TiTaMo2 (space group Pmmm) by DFT (PBEsol) -> density 11.02 g/cm³, average nearest-neighbor distance 2.693 Å, cell parameter a 3.153 Å, cell parameter along the b axis 4.366 Å, cell parameter along the c axis 4.604 Å, mean distance d_avg of the 8 nearest atoms from the Mo site 2.741 Å
Ti5SnN6 (space group C2/m), +1.5% biaxial strain in the (001) plane by DFT (PBE) -> maximum first-shell bond length around titanium 2.326 Å, ε⊥ (normal to the (001) plane) -1.022 %